With DFT (LDA), we obtain for PbSi4C2Ge3 (Imm2) (remark: doubtful: it includes the strain energy of another functional's geometry) an energy of formation of 0.28 eV per atom. With MS2, we obtain for AlSc2In (Pmmm) an energy of formation of -0.48 eV per atom. Calculations on Zr2TeSe6 (C2/m) with vdW-DF-cx (remark: doubtful: it includes the strain energy of another functional's geometry) yield an energy of formation of -0.88 eV per atom. With DFT-HSE06, we obtain for AgCuSb (F-43m) an energy of formation of 0.01 eV per atom. With DFT-HSE06, we obtain for Li2PbGeCl6 (R3) an energy of formation of -1.38 eV per atom. Calculations on MnCo4Pd (P2/m) with DFT (LDA) (remark: doubtful: it includes the strain energy of another functional's geometry) yield an energy of formation of 0.20 eV per atom. When SrHfO3 (Pnma) is measured, the formation enthalpy is -426.26 kcal/mol (298 K). Calculations on strontium hafnate (R-3c) with DFT (LDA) yield an energy of formation of -3.72 eV per atom. Calculations on TlAu2Sb (R-3m) with DFT-HSE06 (remark: doubtful: it includes the strain energy of another functional's geometry) yield an energy of formation of 0.05 eV per atom. With TPSS, we obtain for ZrSc3In2Al2 (I4mm) (remark: doubtful: it includes the strain energy of another functional's geometry) an energy of formation of -0.43 eV per atom. With optB88-vdW, we obtain for Na3Li3TePo2 (Imm2) an energy of formation of -0.90 eV per atom. Calculations on V5Si (Cmmm) with DFT-r2SCAN yield an energy of formation of -0.28 eV per atom. With DFT-PBEsol, we obtain for MgHfZn (P4/nmm) an energy of formation of -0.10 eV per atom. With SevenNet-l3i5 (machine-learned potential), we obtain for GaZn5 (P-6m2) an energy of formation of 0.01 eV per atom. With SCAN+rVV10, we obtain for BaHfTe3 (R-3c) an energy of formation of -1.23 eV per atom. Calculations on KAgTe (P63/mmc) with DFT-PBEsol yield an energy of formation of -0.61 eV per atom. Calculations on HfTiCoNi (Amm2) with r2SCAN+rVV10 yield an energy of formation of -0.33 eV per atom. Calculations on Mn5Os (Cmmm) with vdW-DF (remark: doubtful: it includes the strain energy of another functional's geometry) yield an energy of formation of 0.11 eV per atom. With DFT-r2SCAN, we obtain for PbWO5 (Cm) an energy of formation of -1.61 eV per atom. Calculations on TiVN (P3m1) with r2SCAN+SOC yield an energy of formation of -1.26 eV per atom. Calculations on Cd3Zn2Se2Te3 (R3m) with DFT-r2SCAN yield an energy of formation of -0.64 eV per atom. With vdW-DF3-opt1, we obtain for CuIn2PSe2 (I-4m2) an energy of formation of -0.33 eV per atom. With MACE-MPA-0 (machine-learned potential), we obtain for CaGe4O9 (C2) an energy of formation of -2.05 eV per atom. With DFT-PBEsol, we obtain for InGa5ScSb7 (R3m) an energy of formation of -0.12 eV per atom. With HSE06+D3(BJ), we obtain for ScSbSeTe2 (C2/m) an energy of formation of -0.95 eV per atom.